At the MACE-MPA-0 (machine-learned potential) level, AlIn2Ga3As6 (Cm) shows a ΔE_mix vs. Cm InGaAs2 and Cm AlGaAs2 of 8.660 meV per atom.